Simulation summary

| Crystal | Symmetry | Theory | Result |
|---|---|---|---|
| Cd2P2Se6 | R-3 | r2SCAN+D4 | minimum optical phonon frequency at q = 0 29 cm⁻¹; ω$_{max}$(Γ) with LO–TO splitting 462 cm⁻¹; lowest principal static relative permittivity 5.86 |
| hexagonal RbSb$_4$O$_6$Cl | #191 | r2SCAN+rVV10 | minimum optical phonon frequency at q = 0 -11 cm⁻¹; ω$_{max}$(Γ) with LO–TO splitting 752 cm⁻¹ |
| orthorhombic Na$_3$PO$_4$ | #62 | r2SCAN+rVV10 | minimum optical phonon frequency at q = 0 23 cm⁻¹; ω$_{max}$(Γ) with LO–TO splitting 1110 cm⁻¹ |
| monoclinic ZrS$_3$ | #11 | r2SCAN+rVV10 | minimum optical phonon frequency at q = 0 83 cm⁻¹; ω$_{max}$(Γ) with LO–TO splitting 537 cm⁻¹ |
| GaNaTe₂ | I4/mcm | r2SCAN+rVV10 | minimum optical phonon frequency at q = 0 65 cm⁻¹; ω$_{max}$(Γ) with LO–TO splitting 233 cm⁻¹ |
| TlI-type TlBr | - | r2SCAN+rVV10 | minimum optical phonon frequency at q = 0 24 cm⁻¹; ω$_{max}$(Γ) with LO–TO splitting 121 cm⁻¹; mean polar phonon frequency 62 cm⁻¹ |
| Li2SiO3 | Cmc21 | r2SCAN+rVV10 | minimum optical phonon frequency at q = 0 210 cm⁻¹; ω$_{max}$(Γ) with LO–TO splitting 1151 cm⁻¹ |
| NaAuSe | Cmcm | r2SCAN+rVV10 | minimum optical phonon frequency at q = 0 22 cm⁻¹; ω$_{max}$(Γ) with LO–TO splitting 246 cm⁻¹ |
| NaY(IO3)4 | Cc | r2SCAN+rVV10 | minimum optical phonon frequency at q = 0 42 cm⁻¹; ω$_{max}$(Γ) with LO–TO splitting 852 cm⁻¹; lowest principal static relative permittivity 10.25 |
| Lu2CCl2 | R-3m | r2SCAN+D4 | minimum optical phonon frequency at q = 0 91 cm⁻¹; ω$_{max}$(Γ) with LO–TO splitting 588 cm⁻¹; mean polar phonon frequency 175 cm⁻¹ |
| Nowotny–Juza LiMgAs | - | r2SCAN+rVV10 | minimum optical phonon frequency at q = 0 253 cm⁻¹; maximum phonon frequency ω$_{max}$ 351 cm⁻¹ |
| orthorhombic Cs$_2$HfP$_2$ | #72 | r2SCAN+rVV10 | minimum optical phonon frequency at q = 0 41 cm⁻¹; ω$_{max}$(Γ) with LO–TO splitting 350 cm⁻¹ |